Simulation summary

PBE run on monoclinic Al2In6N7As (#8) finished: lattice constant a = 24.33 Å, lattice parameter b = 3.515 Å, lattice parameter c = 6.169 Å
r2SCAN run on trigonal Ga3Pt2 (#164) finished: lattice constant a = 4.238 Å, lattice parameter c = 5.263 Å [lab value: a = 4.22, c = 5.17 Å (D5_13)]
PBE run on Bi2Sb2SeS3Te2, two-dimensional structure finished: lattice constant a = 4.146 Å, lattice parameter b = 7.181 Å, thickness between the outermost atoms = 7.177 Å
PBEsol run on monoclinic AlSc3Y2N6 (#8) finished: lattice constant a = 10.63 Å, lattice parameter b = 3.200 Å, lattice parameter c = 9.344 Å, volumetric mass density = 4.915 g cm⁻³, avg. NN distance rNN = 2.154 Å, lattice parameter β (conventional cell) = 115.8 deg
PBE run on orthorhombic Ti2CN (#44), O(N), 25% O-doped finished: lattice constant a = 2.961 Å, lattice parameter b = 5.434 Å, lattice parameter c = 5.137 Å, mean distance between the dopant and its 6 nearest neighbours = 2.231 Å, relative change in volume per atom = 0.112 %
PBE run on tetragonal MoGeSi (#107) finished: lattice constant a = 3.277 Å, lattice parameter c = 8.083 Å, volumetric mass density = 7.522 g cm⁻³, avg. NN distance rNN = 2.638 Å, shortest interatomic contact = 2.635 Å
PBE run on BiSb3Se2Te4, two-dimensional structure finished: lattice constant a = 4.247 Å, lattice parameter b = 7.369 Å, thickness between the outermost atoms = 7.162 Å
r2SCAN run on monoclinic WGeSi (#8), Al(Ge) (site 2 of 5), sublattice concentration 1/15 finished: lattice constant a = 7.995 Å, lattice parameter b = 4.619 Å, lattice parameter c = 12.22 Å, mean distance between the dopant and its 10 nearest neighbours = 2.671 Å, relative change in volume per atom = -0.103 %